Calculated properties

With HSE06, we obtain for adjacent Se vacancies on opposite sides of the layer in free-standing monolayer 1T-HfSe₂ (remark: a shallow level, mostly set by the cell's size; depends on the cell's size; such values missed their lab check) a trap level Et − Ev (+1/+2) of 0.86 eV, a trap depth Ec − Et (+1/+2) of 0.50 eV, a CTL (+2/+1) w.r.t. vacuum of -5.27 eV, a trap level Et − Ev (0/+1) of 1.16 eV, a trap depth Ec − Et (0/+1) of 0.20 eV and a CTL (+1/0) w.r.t. vacuum of -4.98 eV.

With HSE06, we obtain for a single N-for-O substitution in an amorphous InGaZnO₄ model obtained by cooling at 270 K ps⁻¹ (on the O site with neighbors Ga (1.87 Å), Ga (1.92 Å), In (2.18 Å) and Zn (2.22 Å) in the pristine host) (remark: a learned potential made the glass; not checked against measurements, and a related check on crystals missed; one site in one model; may include the glass's own relaxation) a trap level Et − Ev (−1/+1) of 1.40 eV.

With r²SCAN+rVV10 with HSE06 band edges, we obtain for As on In's site in zinc-blende InSb (F-43m) (remark: an unsure finite-size correction; a lower state may be missing; spin-orbit coupling matters here, and is left out; this method missed its lab check) a trap level Et − Ev (0/+1) of 0.34 eV and a trap depth Ec − Et (0/+1) of 0.02 eV.

Calculations on F atom adsorbed on the surface of a freestanding 1T-ZrS₂ monolayer with r²SCAN+rVV10 (remark: a shallow level, mostly set by the cell's size; depends on the cell's size; one charge is never the lowest in HSE06 (negative U); such values missed their lab check) yield a trap level Et − Ev (−1/0) of 0.20 eV, a trap depth Ec − Et (−1/0) of 1.33 eV and a CTL (0/-1) w.r.t. vacuum of -6.60 eV.

Calculations on interstitial oxygen in amorphous gallium zinc oxide (Ga:Zn = 5:1) (at a site where it rests at charge 0 as a peroxide ion, with O bonded to Ga at 1.90 Å, and O bonded to Ga at 1.92 Å, Ga at 2.01 Å) with r2SCAN (remark: a learned potential made the glass; not checked against measurements, and a related check on crystals missed; one site in one model) yield a trap level Et − Ev (−2/0) of 0.70 eV.

Calculations on Tc on the Hf site in monoclinic hafnium dioxide (total spin moment of 1 μB in the +2 charge state and 2 μB in the +1 charge state) with HSE06 yield a trap level Et − Ev (+1/+2) of 1.03 eV and a trap depth Ec − Et (+1/+2) of 4.69 eV.

With HSE06, we obtain for Ta on the Al site in Y₃Al₅O₁₂ garnet (Wyckoff 16a site, 6-fold coordinated by O, mean neighbour distance 1.92 Å) (remark: spin-orbit coupling matters here, and is left out; less sure for a partly filled d or f shell; the host's gap may be too narrow) a trap level Et − Ev (+1/+2) of 4.63 eV, a trap depth Ec − Et (+1/+2) of 1.66 eV, a trap level Et − Ev (0/+1) of 5.54 eV, a trap depth Ec − Et (0/+1) of 0.76 eV, a trap level Et − Ev (−1/0) of 5.83 eV and a trap depth Ec − Et (−1/0) of 0.46 eV.

Calculations on Bi on the Zn site in zinc monoxide with r²SCAN with HSE06 band edges + a hydrogenic model with r²SCAN's band mass (remark: spin-orbit coupling matters here, and is left out; the host's gap may be too narrow) yield a trap level Et − Ev (0/+1) of 2.51 eV and a trap depth Ec − Et (0/+1) of 0.03 eV.